formula  space group  system  method  remark  result
gold tin antimonide (AuSnSb2)  No. 122  In-for-Sn substitution (In_Sn), 1 out of 8  r2SCAN  -  lattice parameter a 6.420 Å; c-axis length 12.58 Å; ⟨d⟩ from the doped site to its 4 NNs 2.854 Å; ΔV/V (per-atom volumes) -0.118 %
Ag3Sn4  C2/m  -  r2SCAN  -  lattice parameter a 13.26 Å; lattice constant b 4.431 Å; c-axis length 5.877 Å; crystallographic density Dx 8.078 g/cm³; mean nearest-neighbor separation 2.862 Å; interaxial angle β in the conventional cell 108.1 °
Ga3PAs2  No. 6  -  r2SCAN  -  lattice parameter a 6.852 Å; lattice constant b 3.958 Å; c-axis length 9.684 Å
lanthanum nickel zinc silicide (La2Ni3ZnSi4)  No. 21  Co-for-Ni substitution (Co_Ni) (5-fold site), 1 out of 9  r2SCAN  -  lattice parameter a 5.796 Å; lattice constant b 5.804 Å; c-axis length 9.823 Å; ⟨d⟩ from the doped site to its 5 NNs 2.326 Å; ΔV/V (per-atom volumes) -0.076 %
strontium gold silicide (SrAu3Si2)  No. 2  Sn-for-Si substitution (Sn_Si) (6-fold site), 1 out of 8  r2SCAN  -  lattice parameter a 4.389 Å; lattice constant b 7.680 Å; c-axis length 8.337 Å; ⟨d⟩ from the doped site to its 6 NNs 2.860 Å; ΔV/V (per-atom volumes) 2.869 %
PdNb2S4Se2  No. 12  Au-for-Pd substitution (Au_Pd), 1 out of 5  r2SCAN+D3(BJ)  -  lattice parameter a 12.13 Å; lattice constant b 3.313 Å; c-axis length 9.965 Å; ⟨d⟩ from the doped site to its 4 NNs 2.426 Å; ΔV/V (per-atom volumes) 0.527 %
La3Ru2  R-3c  K substituting for La, 1 in 18  r2SCAN  -  lattice parameter a 7.331 Å; c-axis length 18.57 Å; ⟨d⟩ from the doped site to its 4 NNs 3.392 Å; ΔV/V (per-atom volumes) 0.872 %
CsK2ScP2O8  No. 164  Sr-for-K substitution (Sr_K), 1 out of 4  r2SCAN  -  lattice parameter a 5.577 Å; c-axis length 7.689 Å; ⟨d⟩ from the doped site to its 7 NNs 2.742 Å; ΔV/V (per-atom volumes) 0.053 %
Pt-Sn compound Pt2Sn3  No. 194  Rh-for-Sn substitution (Rh_Sn) (6-fold site), with 16.7% rhodium  r2SCAN  -  lattice parameter a 4.381 Å; c-axis length 12.48 Å; ⟨d⟩ from the doped site to its 6 NNs 2.851 Å; ΔV/V (per-atom volumes) -3.980 %
magnesium scandium manganese sulfide (Mg2Sc2MnS6)  -  (110)-oriented film, ca. 10 Å thick, in the ordered crystal's own setting  PBEsol  -  lattice parameter a 6.326 Å; lattice constant b 6.336 Å; mean nearest-neighbor separation 2.440 Å; distance between the outermost atomic planes 9.987 Å
V-Co-Pt-Pd compound VCoPtPd  No. 119  Fe-for-Co substitution (Fe_Co), 1 out of 8  r2SCAN  doubtful  lattice parameter a 3.804 Å; c-axis length 7.612 Å; ⟨d⟩ from the doped site to its 12 NNs 2.699 Å; ΔV/V (per-atom volumes) 0.334 %
W2S3Se  No. 156  P-for-Se substitution (P_Se), 1 out of 4  r2SCAN+D3(BJ)  -  lattice parameter a 3.206 Å; c-axis length 12.36 Å; ⟨d⟩ from the doped site to its 3 NNs 2.404 Å; ΔV/V (per-atom volumes) -1.214 %
zircon (ZrSiO4)  -  Rh-for-Si substitution (Rh_Si), with 25% rhodium  HSE06  -  lattice parameter a 6.640 Å; c-axis length 6.086 Å; ⟨d⟩ from the doped site to its 4 NNs 1.891 Å; ΔV/V (per-atom volumes) 2.663 %
titanium zinc nitride (Ti2ZnN)  No. 194  Pb-for-Ti substitution (Pb_Ti), 1 out of 16  r2SCAN  -  lattice parameter a 3.020 Å; c-axis length 13.56 Å; ⟨d⟩ from the doped site to its 3 NNs 2.608 Å; ΔV/V (per-atom volumes) 2.969 %
tantalum niobium nitride (TaNb7N4)  No. 156  O-for-N substitution (O_N) (site 2 of 4), 1 out of 16  r2SCAN  -  lattice parameter a 3.112 Å; c-axis length 19.52 Å; ⟨d⟩ from the doped site to its 6 NNs 2.231 Å; ΔV/V (per-atom volumes) -0.102 %
titanium gallium carbide (Ti6Ga2C)  No. 225  Si-for-Ga substitution (Si_Ga), 1 out of 8  PBEsol  -  lattice parameter a 8.091 Å; ⟨d⟩ from the doped site to its 12 NNs 2.798 Å; ΔV/V (per-atom volumes) -0.426 %
titanium cobalt germanide (Ti4Co7Ge6)  No. 229  Sb-for-Co substitution (Sb_Co) (6-fold site), 1 out of 14  r2SCAN  -  lattice parameter a 7.791 Å; ⟨d⟩ from the doped site to its 6 NNs 2.614 Å; ΔV/V (per-atom volumes) 8.051 %
Mg-Sc-Zn-In compound MgScZnIn  No. 216  -  r2SCAN  -  lattice parameter a 6.829 Å
SiO2  No. 1  Nb-for-Si substitution (Nb_Si) (site 2 of 4), 1 out of 16  PBEsol  -  lattice parameter a 4.987 Å; lattice constant b 7.164 Å; c-axis length 7.011 Å; ⟨d⟩ from the doped site to its 4 NNs 1.908 Å; ΔV/V (per-atom volumes) 2.767 %
lanthanum copper tungsten oxide (LaCuW2O8)  No. 2  N-for-O substitution (N_O) (site 7 of 8), 1 out of 16  HSE06  -  lattice parameter a 7.160 Å; lattice constant b 7.399 Å; c-axis length 7.629 Å; mean nearest-neighbor distance dNN of the dopant site 1.761 Å; ΔV/V (per-atom volumes) -1.111 %
cobalt manganese oxide (Co2Mn3O8)  No. 12  -  HSE06  -  lattice parameter a 9.655 Å; lattice constant b 5.690 Å; c-axis length 4.864 Å
Ta2Se3Te  No. 187  As-for-Se substitution (As_Se) (site 3 of 3), 1 out of 18  r2SCAN+D3(BJ)  -  lattice parameter a 3.504 Å; c-axis length 26.42 Å; ⟨d⟩ from the doped site to its 3 NNs 2.562 Å; ΔV/V (per-atom volumes) -0.034 %
Ba-La-Au compound BaLaAu4  No. 119  -  r2SCAN  -  lattice parameter a 4.258 Å; c-axis length 17.83 Å; crystallographic density Dx 10.93 g/cm³; mean nearest-neighbor separation 2.916 Å; minimum interatomic distance 2.711 Å
HfZrTaSe6  P3m1  -  r2SCAN+D3(BJ)  -  lattice parameter a 3.675 Å; c-axis length 18.60 Å